dissociation of adsorbed AlCl₃ into adsorbed AlCl₂ and Cl on the Br-covered, Al-terminated Al₃Ti(110) surface (8.6 Br nm⁻²), 1.4 nm² cell by r2SCAN+rVV10//rev-vdW-DF2 (remark: the same calculation in rev-vdW-DF2 missed its lab check on clean surfaces' barriers; the layer has a lower arrangement that the search missed; the surface itself rearranges; the layer rearranges into a higher form than its reference, and a lower one may exist; may include a further rebuilding of the surface; only an estimate, as no saddle converged; it binds differently on the clean surface) → ΔΔE_TS (covered − clean, each vs. gas phase) 2.32 eV
sublimation Ga2(tBu)4(CH5N2)2(s) → Ga2(tBu)4(CH5N2)2(g) (CH5N2 has SMILES C[N-]N), molecular crystal, space group P21/c, 2 formula units per primitive cell, hypothetical packing copied from the Al analogue, an ordered model of a disordered crystal by rev-vdW-DF2 (remark: this method missed its lab check on differences between like compounds) → ZPE(gas) − ZPE(crystal) -1.1 kJ mol⁻¹
SiH₃CH₃* → SiH₂CH₃* + H* on Si-terminated C54-TiSi₂(111) with 15.4 F/nm² preadsorbed, 1.36 nm² cell by harmonic transition-state theory on optB88-vdW//rev-vdW-DF2 (remark: the same calculation in rev-vdW-DF2 missed its lab check on clean surfaces' barriers; the layer has a lower arrangement that the search missed; the surface itself rearranges; counts from the reactant's rearranged layer; the top may be too high, as its layer is in a higher form than the reactant's; may include a further rebuilding of the surface) → common logarithm of the reaction probability per surface collision from the gas phase at 300 °C, layer blocking not included -19.2
2H-aluminium nitride, Pt_Al defect, net spin 2 μB at charge +1 and 3 μB at charge 0 by r2SCAN (remark: from an extrapolated curve; such barriers missed their lab check, and real ones can be far lower) → classical barrier for electron capture at charge state +1 (configuration-coordinate diagram) 2.46 eV
α-aluminum(III) oxide, S_O defect, charge +1, spin 1/2, about C2 symmetry, nucleus: O with 4 Al at 1.87 to 2.07 Å, 2.69 Å from the atom with the most spin, mean of 2 alike by HSE06 (remark: this charge is never the stable one) → isotropic hyperfine interaction with the oxygen-17 nucleus -25.6 MHz, uniaxial hyperfine constant b of the oxygen-17 nucleus (A∥ = a + 2b) -14.0 MHz, ¹⁷O C_Q 2.16 MHz, electric field gradient asymmetry parameter 0.75, spin-up minus spin-down electron count in the atom's Voronoi cell 0.084 electrons, PAW-sphere s spin population of the atom 0.004 electrons
gaseous CoCp(CO)(CNMe), name: carbonyl(cyclopentadienyl)(methyl isocyanide)cobalt by PBE0-D3(BJ)//ωB97X-D3(BJ) (remark: not checked against measurements; the double hybrid and the other functionals disagree) → AIE 6.05 eV, adiabatic electron affinity 0.28 eV
cubic diamond (carbon), vanadium at a substitutional site, net spin 0 μB at charge +1 and 1 μB at charge 0 by DD-r2SCAN (remark: such values missed their lab check) → emission FWHM at 0 K for electron capture in charge state +1 0.19 eV
beta-Si₃N₄ (101̄0) (clean surface), surface Si atom (bonded to 3 N, and to O of the adsorbate; 0.4 Å above the adsorbate-free surface's top heavy atom; one of 2 alike) beside intact adsorbed O3, coverage 0.76 per nm² by PBEsol ΔSCF on r2SCAN+rVV10 geometries (remark: its lab check passed, but had no case like this; a bond of the surface opens) → Si 2p3/2 core ionization energy (relative to the vacuum level of the surface with no adsorbate, calibrated using one experimental peak) 107.60 eV, Si 2p3/2 relative binding energy (substrate line set to zero) 0.33 eV